DFT results

At the MACE-MPA-0 (machine-learned potential) level, BaLaPt4 in F-43m shows an energy of formation of -0.9 eV/atom. At the MACE-MPA-0 (machine-learned potential) level, intermetallic TaW2Ti4Cu2 in C2/m shows a lowest optical phonon at the zone centre (negative if imaginary) of 81.17 cm⁻¹. At the HSE03 level, In2MgSe2Te2 in C2 shows a calculated band gap of 1.7 eV. At the HSE06 level, In2Sc2P3F3 in C2 (+3% uniaxial strain along [010], other dimensions held) shows a calculated smallest direct gap of 1.435 eV, an energy relative to the unstrained cell of 4.188 meV/atom and a uniaxial stress, positive in tension of 2.450 GPa. At the r2SCAN level, ordered Ti3Te0.5S0.5 in Amm2 (Amm2 order with 0% unlike pairs) shows a density of states within about 0.4 eV of the Fermi level of 0.820 states/eV per atom. According to r2SCAN, intermetallic Zr3IrPdIn3 in P-6 has an energy of formation of -0.7 eV/atom. According to LDA, intermetallic RuNi6Cu in P4/mmm has a density of states within about 0.2 eV of the Fermi level of 1.687 states/eV per atom, a spin polarisation near the Fermi level of -4.28 % and a largest spin moment on one atom of 0.090 μB. According to PBEsol, intermetallic Co2Al5 in R-3m (spins ferromagnetic) has a density of states within about 0.4 eV of the Fermi level of 0.631 states/eV per atom, a spin polarisation near the Fermi level of -16.75 % and a largest spin moment on one atom of 0.547 μB. According to EAM (force field), Ni2AgCu5 in C2/m has a volume of 12 Å³/atom. At the PBEsol level, Sc2MnNi3 in Cmmm shows a net moment of 0.7 μB/atom. At the PET-OMat-S (machine-learned potential) level, intermetallic Ru3Co2 in I4/mmm (+2.4% uniaxial strain along [001], other dimensions held) shows an energy relative to the unstrained cell of 6.890 meV/atom and a uniaxial stress, positive in tension of 6.974 GPa. According to TM, intermetallic Sc4RuPd2Zn in R-3m (remark: doubtful: it includes the strain energy of another functional's geometry) has an energy of formation of -0.6 eV/atom. At the PBEsol+U level, CuGeF4 in C2/c shows a largest spin moment on one atom of 0.772 μB. At the PET-OMat-S (machine-learned potential) level, intermetallic Y5CoHg4 in P4/mmm shows a shear modulus (Hill average) of 26.99 GPa, a Young's modulus (Hill average) of 71.44 GPa, an elastic constant C11 of 105.7 GPa, an elastic constant C12 of 49.60 GPa, an elastic constant C13 of 51.78 GPa and an elastic constant C33 of 90.46 GPa. At the r2SCAN level, Sc2AuTl in P4/mmm shows a bulk modulus of 88 GPa. According to mBEEF, intermetallic FePdPt2Ni4 in P-4m2 has a net moment of 0.9 μB/atom.